Computed values

4H-SiC in P63mc, Se on C's site, 4H polytype, charge +1, spin 1/2, on the hexagonal site of C, about Cs symmetry, nucleus: Se with 4 Si at 2.24 to 2.35 Å, part of the defect, 2.35 Å from the atom with the most spin | HSE06 hybrid DFT | net unpaired spin inside the atomic Voronoi polyhedron: 0.022 electrons | Ns↑ − Ns↓ in the atom's PAW sphere: 0.008 electrons | atomic p spin population ρp (PAW sphere): 0.005 electrons | d-orbital spin population in the atom's PAW sphere: 0.002 electrons
monoclinic HfO2 in P21/c, (Ca_Hf + H_i) complex, charge 0, spin 1/2, about C1 symmetry, nucleus: Hf with 7 O at 2.05 to 2.28 Å, 2.12 Å from the atom with the most spin | DD-PBE0 on HSE06 geometries (remark: this charge is never the stable one) | net unpaired spin inside the atomic Voronoi polyhedron: -0.007 electrons